Computed values

At the r2SCAN level, the (001) face of Sc₄Hf₃ZrFe₁₆ (No. 35) shows a surface energy of 2.3 J/m2.
At the r2SCAN+rVV10 level, the (011) face of GdBi₁₇Te₁₇Se₁₈S (No. 1) shows a surface energy of 0.4 J/m2.
According to r2SCAN, the (0001) surface of TiNbO3 (R-3) has a surface energy of 1.0 J/m2.
At the r2SCAN level, the (111) face of TiCoRh₂ (No. 123) shows a surface energy of 2.3 J/m2.